Computed values

Within r2SCAN+rVV10//rev-vdW-DF2, SiHOC(CF₃)(CHC(CF₃)(O))* on Rh(211) (remark: the same calculation in rev-vdW-DF2 missed its lab check; some starts fell apart, so it may be short-lived; the slab's lower magnetic state isn't used) is found to have a formation energy (against H2O(g), CH4(g), SiH4(g), HF(g) and H2(g)) of 5.95 eV.
Within optB88-vdW//rev-vdW-DF2, CCO_ads on cobalt (0001) (remark: the same calculation in rev-vdW-DF2 missed its lab check) is found to have a formation energy (against CH4(g), H2O(g) and H2(g)) of 2.92 eV.
SiCl₂OC(CH₃)(CHC(CH₃)(O)) on the Ni/Si termination of NiSi(111) was studied in optB88-vdW//rev-vdW-DF2 (remark: the same calculation in rev-vdW-DF2 missed its lab check; the surface itself rearranges), where its formation energy (against CH4(g), H2O(g), SiH4(g), HCl(g) and H2(g)) equals 0.13 eV.
CH₂C(ads) on O-precovered Ir(111) with an O areal density of 3.9 × 10^14 cm⁻² (in-plane cell area 1.03 nm²) was studied in RPBE//rev-vdW-DF2 (remark: the same calculation in rev-vdW-DF2 missed its lab check on clean surfaces), where its formation energy (against CH4(g) and H2(g)) equals 2.41 eV and its change in adsorption energy from the clean surface (positive if weaker) equals 0.32 eV.
Within HSE06 (relaxed in HSE06), O₂ as a molecular interstitial in an amorphous InGaZnO₄ matrix (at the edge of a void, where it stays an S = 1 O₂ molecule at net charge 0, neither O attached to a metal, electron chemical potential at the CBM, O₂ gas reservoir) (remark: a learned potential made the glass; not checked against measurements, and a related check on crystals missed; without dispersion; one site in one model) is found to have a formation energy (charge -1) of 0.17 eV.
Al(CH₃)₂_ads on molybdenum (111) was studied in RPBE//rev-vdW-DF2 (remark: the same calculation in rev-vdW-DF2 missed its lab check), where its formation energy (against Al(s), CH4(g) and H2(g)) equals -0.20 eV.
CH₃CHC(O)CHCCHC_ads on ruthenium (0001) was studied in rev-vdW-DF2 (remark: this method missed its lab check), where its formation energy (against CH4(g), H2O(g) and H2(g)) equals 5.79 eV.
Within DD-PBE0, Cl on O's site in amorphous In-Ga-Zn oxide (In:Ga:Zn = 5:1:6) (mean over sites, Fermi level at the conduction band minimum, against ½Cl2 and ½O2) (remark: a learned potential made the glass; not checked against measurements; the sites that gave a value needn't be typical; some sites trap no further electrons; some of its traps are shallow in r2SCAN, and may ionise in a larger cell) is found to have a formation energy (charge -1) of 2.98 eV.
SiH₃ adspecies on the Si termination of tetragonal MoSi₂(112) was studied in optB88-vdW//rev-vdW-DF2 (remark: the same calculation in rev-vdW-DF2 missed its lab check), where its formation energy (against SiH4(g) and H2(g)) equals -0.80 eV.
Within optB88-vdW//rev-vdW-DF2, CH₃CC on Mo/N-terminated β-Mo₂N(001) (remark: the same calculation in rev-vdW-DF2 missed its lab check) is found to have a formation energy (against CH4(g) and H2(g)) of 2.46 eV.
interstitial O in non-crystalline In-Ga oxide of metal ratio In:Ga = 1:1 (at a site where it rests at charge 0 as a peroxide ion, with O bonded to Ga at 1.97 Å, In at 2.23 Å, In at 2.53 Å, and O bonded to Ga at 1.85 Å, In at 2.34 Å, Fermi level at the conduction band minimum, against ½O2) was studied in HISS (remark: a learned potential made the glass; not checked against measurements, and a related check on crystals missed; one site in one model), where its formation energy (charge 0) equals 0.92 eV and its formation energy (charge -2) equals -1.62 eV.
an O vacancy in amorphous Ga-Zn oxide (Ga:Zn = 1:5) (mean over sites, Fermi level at the conduction band minimum, against ½O2) was studied in HSE06 (remark: a learned potential made the glass; not checked against measurements), where its formation energy (charge +2) equals 4.18 eV and its formation energy (charge 0) equals 3.43 eV.
interstitial H near the interface of Si4O5N2 on Si(001) (0.9 Å into the Si from interface 1, bonded to 1 N at charge +1, bonded to 1 Si at charge -1, Fermi level at the VBM of Si, against H2 molecules) was studied in HISS (remark: one site in one model; not checked against measurements), where its formation energy (charge -1) equals 2.11 eV.
Within rev-vdW-DF2, Ti(cyclo[CCHCHCHCH])Cl3 adsorbed on Al-terminated γ-TiAl(110) (remark: this method missed its lab check) is found to have a formation energy (against Ti(s), CH4(g), HCl(g) and H2(g)) of -0.03 eV.
SiClI adsorbed at the (011) face of PtSi with Si termination (axis convention b < a < c) was studied in RPBE//rev-vdW-DF2 (remark: the same calculation in rev-vdW-DF2 missed its lab check), where its formation energy (against HCl(g), SiH4(g), HI(g) and H2(g)) equals -1.42 eV.
SiCl adsorbed on Si-terminated NiSi2(111) was studied in rev-vdW-DF2 (remark: this method missed its lab check), where its formation energy (against SiH4(g), HCl(g) and H2(g)) equals -0.87 eV.
Within HSE06 (relaxed in HSE06), a single N-for-O substitution in an amorphous oxide with cation composition In:Ga:Zn = 4:1:1 (O site originally coordinated by two Ga (1.85, 1.87 Å) and one In (2.13 Å), Fermi level at the CBM, referenced to ½N₂ and ½O₂) (remark: a learned potential made the glass; not checked against measurements, and a related check on crystals missed; one site in one model) is found to have a formation energy (charge 0) of 4.54 eV.
Within HISS, oxygen vacancy near the a-HfO₂/a-InGaZn₄O₇ interface (site with 1 Ga and 3 Zn neighbors in amorphous InGaZn₄O₇, 2.9 Å away from interface 2, electron chemical potential at the a-InGaZn₄O₇ VBM, with respect to O₂ molecules) (remark: one site in one model; a lower structure may be missing; not checked against measurements) is found to have a formation energy (charge +2) of -3.08 eV.
Within DD-PBE0, incorporated water (one molecule, as H2O or two hydroxyls) in amorphous In-Ga-Zn-O with [In]:[Ga]:[Zn] = 1:3:2 (at a site beside a void where it rests at charge 0 as two hydroxyls, with O bonded to Zn at 2.09 Å, In at 2.27 Å, In at 2.31 Å, and O bonded to Ga at 2.00 Å, Ga at 2.05 Å, Fermi level at the conduction band minimum, against water vapour) (remark: a learned potential made the glass; not checked against measurements, and a related check on crystals missed; without dispersion; one site in one model) is found to have a formation energy (charge 0) of -0.38 eV.
Al(CH₃)Cl_ads on tungsten (110) was studied in RPBE//rev-vdW-DF2 (remark: the same calculation in rev-vdW-DF2 missed its lab check; a bond is so stretched that an adsorbate may be little more than its pieces; some starts fell apart, so it may be short-lived), where its formation energy (against Al(s), CH4(g), HCl(g) and H2(g)) equals -1.60 eV.
Within optB88-vdW//rev-vdW-DF2, CH₂COH_ads on nickel (111) (remark: the same calculation in rev-vdW-DF2 missed its lab check) is found to have a formation energy (against CH4(g), H2O(g) and H2(g)) of 2.37 eV.
Within rev-vdW-DF2, CH₃C(O)CHC(CH₂)O_ads on copper (111) (remark: this method missed its lab check) is found to have a formation energy (against CH4(g), H2O(g) and H2(g)) of 5.66 eV.
AlHBr adsorbed on Al/Sc-terminated Al3Sc(111) was studied in RPBE//rev-vdW-DF2 (remark: the same calculation in rev-vdW-DF2 missed its lab check), where its formation energy (against Al(s) and HBr(g)) equals -1.58 eV.
Within HISS, fluorine interstitial (F_i) in a-In-Ga-Zn-O with In:Ga:Zn = 1:3:6 (site of a threefold-coordinated fluoride anion at charge -1, F bound to In at 2.11 Å and Zn at 2.16 and 2.26 Å, EF at the bottom of the conduction band, with respect to ½F₂) (remark: a learned potential made the glass; not checked against measurements; one site in one model) is found to have a formation energy (charge -1) of -4.02 eV.
N_O in amorphous Ga-Zn oxide (Ga:Zn = 2:1) (O site originally coordinated by two Ga (1.83, 1.94 Å) and one Zn (2.09 Å), Fermi level at the CBM, referenced to ½N₂ and ½O₂) was studied in HSE06 (remark: a learned potential made the glass; not checked against measurements, and a related check on crystals missed; one site in one model; includes a lasting rearrangement of the glass), where its formation energy (charge +1) equals 6.59 eV.
oxygen interstitial (O_i) in amorphous In₂O₃ (at a site where it rests at charge 0 as a peroxide ion, with O bonded to In at 2.16 Å, In at 2.22 Å, and O bonded to In at 2.11 Å, In at 2.33 Å, In at 2.53 Å, Fermi level at the conduction band minimum, against ½O2) was studied in r²SCAN (remark: a learned potential made the glass; not checked against measurements, and a related check on crystals missed; a single hole may be bound too weakly; one site in one model), where its formation energy (charge -1) equals 0.54 eV.
Within r2SCAN+rVV10//rev-vdW-DF2, Co(CH₃N(CH₂)CH₂CH₂N(CH₃)CH₃)Cl₂ on Si-terminated CoSi₂(111) (remark: the same calculation in rev-vdW-DF2 missed its lab check) is found to have a formation energy (against Co(s), CH4(g), NH3(g), HCl(g) and H2(g)) of 3.67 eV.
F on O's site in amorphous In-Ga-Zn oxide (In:Ga:Zn = 2:2:1) (at an O site originally bonded to Zn at 1.98 Å, Zn at 1.99 Å, In at 2.13 Å, In at 2.33 Å, Fermi level at the conduction band minimum, against ½F2 and ½O2) was studied in HSE06 (relaxed in HSE06) (remark: a learned potential made the glass; not checked against measurements; one site in one model), where its formation energy (charge +1) equals -0.99 eV and its formation energy (charge -1) equals -0.43 eV.
TiI adsorbed on N/Ti-terminated TiN(100) was studied in r2SCAN+rVV10//rev-vdW-DF2 (remark: the same calculation in rev-vdW-DF2 missed its lab check), where its formation energy (against Ti(s), HI(g) and H2(g)) equals -0.95 eV.
amorphous In-Zn-O (In:Zn = 1:2) containing one interstitial N₂ molecule (void-adjacent site where it sits as molecular N₂ in charge state 0, neither N bonded to a metal, EF at the CBM, relative to N₂ gas) was studied in r²SCAN (remark: a learned potential made the glass; not checked against measurements; without dispersion; one site in one model), where its formation energy (charge 0) equals 0.73 eV.
cyclo[CH(SiH2)CHCHCHCH] adsorbed on Si-terminated C49-TiSi2(021) (axes a < c < b) was studied in RPBE//rev-vdW-DF2 (remark: the same calculation in rev-vdW-DF2 missed its lab check), where its formation energy (against SiH4(g), CH4(g) and H2(g)) equals 6.76 eV.
N_O in amorphous In-Zn oxide (In:Zn = 2:1) (O site, host d(O–In) = 2.13, 2.17, 2.18, 2.24 Å, EF = E_CBM, μ = ½E(N₂) and ½E(O₂)) was studied in r²SCAN (remark: a learned potential made the glass; not checked against measurements, and a related check on crystals missed; one site in one model), where its formation energy (charge +1) equals 4.69 eV.